Computed values

* supported Mo_4 cluster on bare m-HfO2(-111), most stable isomer not lying flat on the surface: r2SCAN+rVV10 shortest Mo-Mo distance within the cluster 2.19 Å, shortest distance to a surface O atom 2.16 Å, net Bader charge on the cluster 0.63 e, net Hirshfeld spin moment on the cluster 1.6 μB, adhesion energy against the free cluster frozen in this shape (positive if bound) 6.38 eV